DFT results

With GGA-PBE, we obtain for MgZn3Cd2O6 in Cm an excess enthalpy over a mechanical mixture of Cm MgZn5O6 and Cm MgCd5O6 of 9.406 meV per atom.
Calculations on MgZnCd4O6 in Cm with HSE (remark: doubtful: it includes the strain energy of another functional's geometry) yield an excess enthalpy over a mechanical mixture of Cm MgZn5O6 and Cm MgCd5O6 of 4.786 meV per atom.